First-principles data

the gas-phase dissociative electron attachment e⁻ + Ge(vinyl)3 → Ge(vinyl)2 + C2H3⁻ was studied in B2GP-PLYP-D3(BJ)//ωB97X-D3(BJ) (remark: not checked against measurements), where its thermochemical threshold at 0 K equals 1.69 eV.